Simulation summary

revPBE predicts that Cd6S3Te2Se (space group #157) (remark: doubtful: it includes the strain energy of another functional's geometry) has an excess enthalpy over a mechanical mixture of P3m1 Cd2SSe and P3m1 Cd2STe of -0.459 meV atom⁻¹.